Computed values

* atomic H on H-precovered Rh(211) (11.2 H/nm²), slab cell with a surface area of 1.78 nm²: rev-vdW-DF2 shortest bond from adsorbate H to surface Rh 1.72 Å
* 4H-SiC, nearest-neighbor As_Si–Ti_Si pair, 4H polytype, charge 0, spin 1/2, on the hexagonal site of Si and the quasi-cubic site of Si, about Cs symmetry, nucleus: C with 2 Si at 1.86 Å, 1 As at 1.89 Å and 1 Ti at 2.13 Å, 2.13 Å from the atom with the most spin: r2SCAN on HSE06 geometries net spin on the atom (in its Voronoi cell) 0.024 electrons
* a regular Si-O bond near the interface of amorphous SiO2 on β-Ga2O3(-201), 1.7 Å into the amorphous SiO2 from interface 1, total charge 0, reaction: Si-O + H2 → Si-H + H-O: r2SCAN+rVV10 + transition-state theory with a kT/h prefactor (remark: one path at one site in one model; the bonds that change differ from those named; an end point may not be fully relaxed; more than one step, with one saddle converged; the reactants have a lower arrangement; not checked against measurements) log10 of the zero-point-corrected forward rate per second (at 125 °C) -2.3, log10 of the zero-point-corrected forward rate per second (at 400 °C) 4.1
* monoclinic HfO2, nearest-neighbor W_Hf–V_Hf pair, charge -1, spin 1/2, about C1 symmetry, nucleus: O with 2 Hf at 2.11 to 2.22 Å, with the most spin: HSE06 (remark: this charge is never the stable one) principal ¹⁷O hyperfine value (smallest in size) 86.7 MHz, principal ¹⁷O hyperfine value (middle in size) 87.6 MHz, principal ¹⁷O hyperfine value (largest in size) -304 MHz, core-polarization part of the isotropic ¹⁷O hyperfine coupling 111 MHz